formula, symmetry, functional, result
C7H4O2SZn, C2/c, r2SCAN+rVV10, "electrons per atom (filled shells, Zn 3d) 10; band centre from the valence band top (filled shells, Zn 3d) -5.26 eV; electrons per atom (filled shells, H 1s) 0.7; band centre from the valence band top (filled shells, H 1s) -5.85 eV; electrons per atom (filled shells, C 2p) 2.7; band centre from the valence band top (filled shells, C 2p) -4.94 eV"
ZrCuSr2S5, Cmc21, r2SCAN, "electrons per atom (filled shells, Cu 3d) 9.5; band centre from the Fermi level (filled shells, Cu 3d) -2.41 eV; electrons per atom (filled shells, Zr 4d) 2.6; electrons per atom (filled shells, S 3p) 5.0; band centre from the Fermi level (filled shells, S 3p) -2.47 eV"
beta-ZnPrPO, -, r2SCAN, "electrons per atom (filled shells, O 2p) 4.8; band centre from the valence band top (filled shells, O 2p) -3.98 eV"
Sc3Pt2Ga9, Immm, r2SCAN, "electrons per atom (filled shells, Sc 3d) 1.9; band centre from the Fermi level (filled shells, Sc 3d) -1.98 eV; electrons per atom (filled shells, Pt 5d) 8.9; band centre from the Fermi level (filled shells, Pt 5d) -4.10 eV; electrons per atom (filled shells, Ga 4s) 1.0; band centre from the Fermi level (filled shells, Ga 4s) -7.29 eV"